DFT results

Compound; Space group; Theory; Remark; Result; measured
CeRh3C; Pm-3m; r2SCAN meta-GGA; -; largest atomic moment 0.71 μB; -
Cs2HgMnCl6; Fm-3m; r2SCAN+U; -; "largest atomic moment 4.47 μB; magnetisation 0.00 T; lead of parallel spins over the best other order -20.3 meV per magnetic atom"; -
2H-NbSe2; P63/mmc; r2SCAN+rVV10; the magnetic order is undecided; "largest atomic moment 0.55 μB; magnetisation 0.15 T; size of the spin polarisation at Fermi level 58 %; lead of parallel spins over the best other order 1 meV per magnetic atom"; -
Cs3MnS4; P-421c; GGA-PBE; -; "largest atomic moment 1.63 μB; magnetisation 0.00 T; lead of parallel spins over the best other order -1 meV per magnetic atom"; -
TlFeS2; Ima2; r2SCAN meta-GGA; -; "largest atomic moment 3.34 μB; magnetisation 0.00 T; lead of parallel spins over the best other order -553 meV per magnetic atom"; TlFeS2 (C2/m): ordered moment 1.85 μB (for Fe, moment perpendicular to chain)
Ti7Mo2Al3; I4/mmm; r2SCAN meta-GGA; -; "largest atomic moment 1.39 μB; magnetisation 0.20 T; size of the spin polarisation at Fermi level 9 %; lead of parallel spins over the best other order 2 meV per magnetic atom"; -
Ni12Fe11TiO32; R-3m; r2SCAN+U; the magnetic order is undecided; "largest atomic moment 3.93 μB; magnetisation 0.08 T; size of the spin polarisation at Fermi level 100 %; lead of parallel spins over the best other order -156 meV per magnetic atom"; -
K2CoF6; Fm-3m; r2SCAN+U; -; "largest atomic moment 3.40 μB; magnetisation 0.43 T"; -
Rb2CuHgBr6; P1; r2SCAN+rVV10; -; "largest atomic moment 0.50 μB; magnetisation 0.00 T; lead of parallel spins over the best other order -2 meV per magnetic atom"; -
Rb2MnTe2; Ibam; GGA-PBE; -; "largest atomic moment 4.08 μB; magnetisation 0.00 T; lead of parallel spins over the best other order -169 meV per magnetic atom"; -
TiMoCl6; P312; r2SCAN+U+rVV10; -; "largest atomic moment 2.13 μB; magnetisation 0.00 T; lead of parallel spins over the best other order -3 meV per magnetic atom"; -
Cs2CuF5; I4/mmm; GGA-PBE; -; "largest atomic moment 1.04 μB; magnetisation 0.06 T; lead of parallel spins over the best other order 0.0 meV per magnetic atom"; -